[PBEsol] BaZnAsF in P4/nmm, (100) surface, 4.2 Å film: E_surf = 0.6 J/m2
[PBE] AuAgK2O4 in P-1: modulus of rigidity (Hill average) = 26.43 GPa, E_VRH = 69.14 GPa, Γ-point frequency of the computational cell's topmost phonon branch = 526.8 cm^-1, Poisson's ratio νH in the Hill approximation = 0.308, polycrystalline P-wave velocity = 4.068 km s⁻¹, speed of sound (shear waves, polycrystal) = 2.143 km s⁻¹
[LDA] TiTaNbN3 in Pmm2, neutral Ta-on-Ti antisite, 24-atom cell: electronic DOS in a window of about ±0.4 eV centered on the Fermi energy = 0.363 states/eV per atom
[PET-OMat-S (machine-learned potential)] Sn4Pb2S3Se3 in Pm, neutral antisite selenium on the lead sublattice (next to 5 S and 1 Se), 24-atom cell, from the pure elements: formation enthalpy = 2.1 eV
[r²SCAN] Hf2CSn MAX phase in P63/mmc, neutral Sn vacancy, 32-atom cell, from the pure elements (remark: doubtful): formation enthalpy = 2.4 eV
[PBE0@PBE] GaIn5Te3Se3 in Cm, atomically thin sheet, 1 layer (remark: doubtful): VBM depth below vacuum = 6.3 eV
[PBEsol] Al3GaN4 in P-43m, neutral vacant nitrogen site, 32-atom cell, from the pure elements: formation enthalpy = 5.3 eV
[PET-OMat-S (machine-learned potential)] Si2CGe in P63mc, neutral antisite silicon on the carbon sublattice, 32-atom cell, from the pure elements: formation enthalpy = -0.1 eV
[HSE06@PBE] Zn6S5Se in P3m1: calculated largest energy gap near the Fermi level = 2.733 eV, calculated ε(lowest unoccupied) − ε(highest occupied) = 2.733 eV
[r2SCAN+D4] GaInAsP in P3m1, (11-20) face, 6.2 Å film (remark: doubtful: it includes the strain energy of another functional's geometry): E_surf = 0.8 J/m2
[PBE] ZrCuSi2 in P4/nmm, under -1% of biaxial strain in the (001) plane (on the ordered crystal's own axes): electronic DOS in a window of about ±0.4 eV centered on the Fermi energy = 0.344 states/eV per atom
[LAK] Sn2GeSi5 in R3m: electronic DOS in a window of about ±0.4 eV centered on the Fermi energy = 0.018 states/eV per atom
[PBE] Ta6C2N in P312, (11-20) face, 8.1 Å film (remark: doubtful: the cell's symmetry or starting geometry may have kept it from a lower structure): E_surf = 3.5 J/m2
[PBE] tetragonal SiS2 in I-42d, (110) face, 8.0 Å film: VBM depth below vacuum = 6.8 eV
[r²SCAN] InAl5As6 in Cm, (010) face, 6.1 Å film: EA = 5.0 eV
[r²SCAN] SnCuO2 in P4mm, atomically thin sheet, 1 layer (remark: doubtful): vacuum work function = 5.0 eV
[PBEsol] PtSrGe3 in I4mm, (100) face, 9.0 Å film: calculated energy band gap = 0.0 eV; vs experiment: bulk PtSrGe3 (BaNiSn3 type, I4mm): band gap = 0 eV (a metal, no gap)
[PBEsol] In3Lu in Pm-3m, (111) face, 7.8 Å film: avg. NN distance rNN = 3.133 Å, film thickness (nucleus to nucleus) = 5.517 Å, smallest interatomic separation = 3.104 Å
[PBE] monoclinic InGaO3 in C2/m, (100) surface, 19.1 Å film: VBM depth below vacuum = 6.6 eV
[r²SCAN] CuAuTi2 in P4mm: electronic DOS in a window of about ±0.2 eV centered on the Fermi energy = 0.511 states/eV per atom, mean Fermi velocity ⟨vF⟩ = 4.109 10⁵ m/s
[optB88-vdW] Be4SeS3 in P-43m: ΔHf = -1.1 eV per atom
[PBE] Zn3BeO4 in I-42m, neutral vacant zinc site (site 1 of 2), 32-atom cell: total magnetic moment per cell = 2 Bohr magnetons, maximum site-projected spin moment = 0.449 Bohr magnetons
[PBEsol] Sc2ZnAl in Fm-3m, neutral Sc vacancy, 32-atom cell: electronic DOS in a window of about ±0.4 eV centered on the Fermi energy = 0.686 states/eV per atom
[PBEsol] ThAu2Al2 in Cmme, Cu substituting for Au (5-fold site), 1 in 12: substitution energy E_sub = 0.9 eV
[r²SCAN] Al3Ga2InTe6, cadmium replacing gallium in a sheet, 1 in 6: total magnetic moment per cell = 1 Bohr magnetons, maximum site-projected spin moment = 0.122 Bohr magnetons
[PET-OMat-S (machine-learned potential)] SiGe7 in P-43m: V/N = 23 Å³/atom
[PBE] SnSiO4 in P21, chlorine replacing oxygen (site 3 of 8), 1 in 16 (remark: doubtful: it includes the strain energy of another functional's geometry): substitution energy E_sub = 3.6 eV
[LDA] Ti3GeO8 in P3m1 (remark: doubtful: it includes the strain energy of another functional's geometry): ΔH_mix relative to TiO2 (P63/mmc) and GeO2 (P63/mmc) = -40.67 meV atom⁻¹
[PBEsol] cubic BP, neutral vacant boron site, 32-atom cell: average outward movement of the atoms coordinating the defect site = -0.010 Å, maximum atomic displacement in the host lattice = 0.011 Å
[PBEsol] InGaN2 in P3m1, neutral native nitrogen interstitial, 36-atom cell: total magnetic moment per cell = 1.074 Bohr magnetons, maximum site-projected spin moment = 0.242 Bohr magnetons
[PET-MAD-S 1.6 (machine-learned potential)] SnGe3Si2N8 in Pm: modulus of rigidity (Hill average) = 80.88 GPa, E_VRH = 211.4 GPa, Poisson's ratio νH in the Hill approximation = 0.307, Vickers hardness (empirical model) = 12.21 GPa, polycrystalline P-wave velocity = 7.715 km s⁻¹, speed of sound (shear waves, polycrystal) = 4.070 km s⁻¹
[LDA] Cd2SeTe in P3m1: cell parameter a = 4.376 Å, c lattice constant = 7.169 Å, mass density = 6.026 g cm⁻³, avg. NN distance rNN = 2.642 Å, smallest interatomic separation = 2.598 Å